tetragonal MnSbO4 (#109) | r2SCAN+rVV10 | energy of formation: -1.8 eV per atom
Pd3Al (Cmcm) | DFT-PBEsol | density: 9.75 g/cm³ | states at Fermi level: 0.42 per eV per atom
trigonal KThAu2Ge2 (#164) | DFT-PBEsol | energy of formation: -0.5 eV per atom
trigonal Li4(BH4)Cl3 (#159) | DFT (r2SCAN) | net moment: 0.0 μB per atom